Computed values

Compound, Space group, Theory, Remark, Mixing enthalpy with respect to Cmm2 WMoTe4 and Cmm2 HfMoTe4 [meV per atom]
HfMo2Te8W, "C2, no. 5", rVV10, doubtful: the cell and its end members may not have kept one structure, 18.87